Simulation summary

Within r²SCAN, an O atom (bonded to 1 In and 2 Ga; 3.48 Å from the defect) at an O vacancy (charge +2; the missing O was bonded to 3 In; nearest metals In at 2.3 Å, In at 2.5 Å, In at 2.7 Å, In at 3.2 Å and Ga at 3.5 Å) in a-InGaZnO4 obtained at a quenching rate of 270 K ps⁻¹ (remark: such values missed their lab check; a learned potential made the glass) is found to have a ¹⁷O quadrupolar coupling constant C_Q of 5.03 MHz and an EFG asymmetry parameter η of 0.74.
An O atom (bonded to 2 In and 1 Ga; 1.81 Å from the defect) at interstitial H (charge +1; as a hydroxyl; nearest metals Ga at 2.5 Å, In at 2.5 Å, In at 2.5 Å, Zn at 2.7 Å and In at 3.3 Å) in a-In–Ga–Zn–O with cation ratio In:Ga:Zn = 4:1:1 was studied in r²SCAN (remark: such values missed their lab check; a learned potential made the glass), where its ¹⁷O quadrupolar coupling constant C_Q equals 2.39 MHz and its EFG asymmetry parameter η equals 0.81.
Within HSE06 on r²SCAN geometries, an O atom (bonded to 2 Ga and 1 Zn; 2.72 Å from the defect) at an O vacancy (charge +2; the missing O was bonded to 1 Ga and 2 Zn; nearest metals Ga at 1.9 Å, Zn at 2.9 Å, Ga at 2.9 Å, Zn at 3.0 Å and Zn at 3.1 Å) in non-crystalline Ga-Zn oxide of metal composition Ga:Zn = 2:1 (remark: such values missed their lab check; a learned potential made the glass) is found to have a ¹⁷O quadrupolar coupling constant C_Q of 5.57 MHz.
An O atom (bonded to 3 Ga; 2.68 Å from the defect) (the lower in coupling of 2 such) at an O vacancy holding one H (charge -1; as H on metal; the missing O was bonded to 3 Ga; nearest metals Ga at 1.6 Å, Ga at 1.6 Å, Ga at 2.1 Å, Ga at 3.3 Å and Ga at 3.4 Å) in Ga2O3 in the amorphous state was studied in r²SCAN (remark: such values missed their lab check; a learned potential made the glass; metals trap two of the electrons, and in HSE06 such forms are almost never as stable as charge +1), where its ¹⁷O quadrupolar coupling constant C_Q equals 4.57 MHz and its EFG asymmetry parameter η equals 0.85.
An O atom (bonded to 2 In and 2 Zn; 2.54 Å from the defect) at an O vacancy (charge 0; the missing O was bonded to 2 In and 1 Zn; nearest metals In at 1.3 Å, In at 2.2 Å, Zn at 2.8 Å, Ga at 3.2 Å and In at 3.5 Å) in a-In–Ga–Zn–O with cation ratio In:Ga:Zn = 3:1:1 was studied in r²SCAN (remark: such values missed their lab check; a learned potential made the glass; includes a lasting rearrangement of the glass; the sign means little, as η is near 1), where its ¹⁷O quadrupolar coupling constant C_Q equals 3.55 MHz and its EFG asymmetry parameter η equals 0.96.
An O atom (bonded to 3 In and 1 Zn; 3.24 Å from the defect) at interstitial H (charge -1; as a hydroxyl; nearest metals In at 2.5 Å, Zn at 2.6 Å, Ga at 2.6 Å, In at 2.6 Å and In at 3.0 Å) in a-In–Ga–Zn–O with cation ratio In:Ga:Zn = 2:1:1 was studied in r²SCAN (remark: such values missed their lab check; a learned potential made the glass; it may ionize in a larger cell; metals trap two of the electrons, and in HSE06 such forms are almost never as stable as charge +1; includes a lasting rearrangement of the glass), where its ¹⁷O quadrupolar coupling constant C_Q equals -2.99 MHz and its EFG asymmetry parameter η equals 0.84.
Within r²SCAN, an O atom (bonded to 2 In and 2 Ga; 2.51 Å from the defect) at an O vacancy holding two H (charge 0; as two H on metals; the missing O was bonded to 1 In and 2 Ga; nearest metals Ga at 2.1 Å, Ga at 2.4 Å, In at 2.5 Å, Ga at 2.9 Å and Ga at 3.3 Å) in amorphous In-Ga-Zn oxide (In:Ga:Zn = 1:4:1) (remark: such values missed their lab check; a learned potential made the glass) is found to have a ¹⁷O quadrupolar coupling constant C_Q of -2.86 MHz and an EFG asymmetry parameter η of 0.87.
Within LAK on r²SCAN geometries, an O atom (bonded to 1 In, 1 Ga and 2 Zn; 3.08 Å from the defect) at interstitial H (charge -1; as a hydroxyl; nearest metals Zn at 2.4 Å, Zn at 2.7 Å, In at 2.7 Å, In at 2.7 Å and In at 2.8 Å) in a-In–Ga–Zn–O with cation ratio In:Ga:Zn = 1:3:6 (remark: such values missed their lab check; a learned potential made the glass; metals trap two of the electrons, and in HSE06 such forms are almost never as stable as charge +1; includes a lasting rearrangement of the glass) is found to have a ¹⁷O quadrupolar coupling constant C_Q of -2.00 MHz.
An O atom (bonded to 1 In and 2 Zn at 1.89 to 1.98 Å) in a-In–Ga–Zn–O with cation ratio In:Ga:Zn = 1:2:1 (no defects, quench #2) was studied in r²SCAN with semicore states (remark: such values missed their lab check; a learned potential made the glass), where its ¹⁷O quadrupolar coupling constant C_Q equals 5.34 MHz.
An O atom (bonded to 2 In, 1 Ga and 1 Zn; 3.72 Å from the defect) at interstitial H (charge +1; as a hydroxyl; nearest metals Zn at 2.3 Å, In at 2.5 Å, Zn at 2.6 Å, In at 2.7 Å and Zn at 3.2 Å) in amorphous In-Ga-Zn oxide (In:Ga:Zn = 1:1:2) was studied in HSE06 on r²SCAN geometries (remark: such values missed their lab check; a learned potential made the glass), where its ¹⁷O quadrupolar coupling constant C_Q equals 2.91 MHz.
Within r²SCAN, an O atom (bonded to 1 In, 1 Ga and 2 Zn; 3.52 Å from the defect) at interstitial H (charge +1; as a hydroxyl; nearest metals Ga at 2.4 Å, Ga at 2.5 Å, Ga at 2.8 Å, Ga at 2.8 Å and In at 3.2 Å) in amorphous In-Ga-Zn oxide (In:Ga:Zn = 2:3:1) (remark: such values missed their lab check; a learned potential made the glass) is found to have a ¹⁷O quadrupolar coupling constant C_Q of 3.16 MHz and an EFG asymmetry parameter η of 0.89.
An O atom (bonded to 4 In; 3.48 Å from the defect) at interstitial H (charge -1; as H on metal; nearest metals In at 1.8 Å, In at 2.0 Å, Ga at 3.3 Å, Ga at 3.4 Å and Ga at 3.5 Å) in non-crystalline In-Ga oxide of metal composition In:Ga = 3:1 was studied in r²SCAN (remark: such values missed their lab check; a learned potential made the glass; usually not the lowest form at this charge; includes a lasting rearrangement of the glass), where its ¹⁷O quadrupolar coupling constant C_Q equals 2.45 MHz and its EFG asymmetry parameter η equals 0.84.
An O atom (bonded to 1 Ga and 2 Zn at 1.83 to 1.98 Å) (the higher in coupling of 2 such) in non-crystalline Ga-Zn oxide of metal composition Ga:Zn = 1:5 (no defects, quench #2) was studied in r²SCAN with semicore states (remark: such values missed their lab check; a learned potential made the glass), where its ¹⁷O quadrupolar coupling constant C_Q equals 4.04 MHz.
An O atom (bonded to 1 In and 2 Ga; 3.17 Å from the defect) at interstitial H (charge -1; as a hydroxyl; nearest metals Ga at 2.5 Å, In at 2.7 Å, Ga at 3.2 Å, In at 3.2 Å and Ga at 3.5 Å) in amorphous In-Ga-Zn oxide (In:Ga:Zn = 2:2:1) was studied in HSE06 on r²SCAN geometries (remark: such values missed their lab check; a learned potential made the glass; it may ionize in a larger cell; metals trap two of the electrons, and in HSE06 such forms are almost never as stable as charge +1; includes a lasting rearrangement of the glass), where its ¹⁷O quadrupolar coupling constant C_Q equals 5.79 MHz.
Within r²SCAN, an O atom (bonded to 2 In and 1 Zn at 1.92 to 2.12 Å) in amorphous In-Ga-Zn oxide (In:Ga:Zn = 4:2:3) (defect-free, quenched sample 6) (remark: such values missed their lab check; a learned potential made the glass) is found to have a ¹⁷O quadrupolar coupling constant C_Q of 5.37 MHz and an EFG asymmetry parameter η of 0.60.
Within r²SCAN, an O atom (bonded to 4 In at 2.10 to 2.28 Å) in a-In–Ga–Zn–O with cation ratio In:Ga:Zn = 2:1:2 (no defects, quench #2) (remark: such values missed their lab check; a learned potential made the glass) is found to have a ¹⁷O quadrupolar coupling constant C_Q of -0.91 MHz and an EFG asymmetry parameter η of 0.64.